compound	space group	case	theory	remark	result
h-boron nitride	-	Cl interstitial	HSE	a lower state may be missing; this method missed its lab check on levels	ZPL (e⁻ capture at q = 0) 3.70 eV; lattice relaxation energy for electron capture by the 0 charge state 1.17 eV; mean phonon energy Eph for capture of an electron by the 0 charge state 93 meV; lower bound on the electron–phonon coupling strength (Huang–Rhys S) for electron capture at defect charge 0 12.5; classical CC-diagram barrier to nonradiative electron trapping by a defect of charge 0 1.37 eV; peak emission energy Eem for electron capture at charge 0 (if radiative) 2.53 eV
wurtzite cadmium selenide	-	O interstitial	r2SCAN+rVV10 with HSE06 band edges	a lower state may be missing	ZPL (e⁻ capture at q = +1) 1.37 eV; lattice relaxation energy for electron capture by the +1 charge state 0.41 eV; mean phonon energy Eph for capture of an electron by the +1 charge state 39 meV; classical CC-diagram barrier to nonradiative electron trapping by a defect of charge +1 0.57 eV; PL FWHM (300 K, electron capture, initial charge +1) 0.37 eV
zinc oxide	-	Ru interstitial	DD-RSH-CAM	a lower state may be missing; this method missed its lab check on levels	ZPL (e⁻ capture at q = +3) 2.01 eV; lattice relaxation energy for electron capture by the +3 charge state 0.91 eV; mean phonon energy Eph for capture of an electron by the +3 charge state 67 meV; lower bound on the electron–phonon coupling strength (Huang–Rhys S) for electron capture at defect charge +3 13.4; classical CC-diagram barrier to nonradiative electron trapping by a defect of charge +3 0.33 eV; peak emission energy Eem for electron capture at charge +3 (if radiative) 1.10 eV
4H-silicon carbide	-	Pd interstitial	r2SCAN with HSE06 band edges	a lower state may be missing	ZPL (e⁻ capture at q = +1) 2.03 eV; lattice relaxation energy for electron capture by the +1 charge state 0.42 eV; mean phonon energy Eph for capture of an electron by the +1 charge state 69 meV; lower bound on the electron–phonon coupling strength (Huang–Rhys S) for electron capture at defect charge +1 6.1; classical CC-diagram barrier to nonradiative electron trapping by a defect of charge +1 1.53 eV; PL FWHM (300 K, electron capture, initial charge +1) 0.43 eV
MgAl2O4 spinel	Fd-3m	B on Al's site	r2SCAN with HSE06 band edges + a polaron self-interaction correction	-	ZPL (e⁻ capture at q = +1) 5.12 eV; lattice relaxation energy for electron capture by the +1 charge state 1.31 eV; mean phonon energy Eph for capture of an electron by the +1 charge state 79 meV; lower bound on the electron–phonon coupling strength (Huang–Rhys S) for electron capture at defect charge +1 16.6; classical CC-diagram barrier to nonradiative electron trapping by a defect of charge +1 2.77 eV; PL FWHM (300 K, electron capture, initial charge +1) 0.79 eV
YAG (YAG)	Ia-3d	Ti substitutional on Al, Wyckoff 16a site, 6-fold coordinated by O, mean neighbour distance 1.92 Å	r2SCAN with HSE06 band edges	this method missed its lab check on levels	ZPL for capture of a valence-band hole (initial charge state 0) 4.52 eV; Franck–Condon shift for hole capture at charge 0 1.13 eV; mean phonon energy ħω for hole capture at q = 0 79 meV; lower-bound estimate of the Huang–Rhys parameter S for hole trapping in charge state 0 14.3; classical NMP hole-capture barrier (initial charge state 0) 2.56 eV; full width at half maximum of the emission band at 300 K for hole capture at charge 0 0.73 eV
GeSi3	P-4m2	Nb substitutional on Si, ordered alloy, Wyckoff position 2g with 2 Si and 2 Ge neighbors at an average distance of 2.38 Å	HSE	a charge may not be stable; this method missed its lab check on levels	ZPL (e⁻ capture at q = +1) 0.55 eV; lattice relaxation energy for electron capture by the +1 charge state 0.13 eV; mean phonon energy Eph for capture of an electron by the +1 charge state 21 meV; classical CC-diagram barrier to nonradiative electron trapping by a defect of charge +1 0.35 eV; peak emission energy Eem for electron capture at charge +1 (if radiative) 0.42 eV; PL FWHM (300 K, electron capture, initial charge +1) 0.20 eV
rutile (titanium dioxide)	-	Sr substitutional on Ti	HSE	-	ZPL (e⁻ capture at q = -1) 2.90 eV; lattice relaxation energy for electron capture by the -1 charge state 1.39 eV; mean phonon energy Eph for capture of an electron by the -1 charge state 63 meV; lower bound on the electron–phonon coupling strength (Huang–Rhys S) for electron capture at defect charge -1 22.0; classical CC-diagram barrier to nonradiative electron trapping by a defect of charge -1 0.41 eV; peak emission energy Eem for electron capture at charge -1 (if radiative) 1.51 eV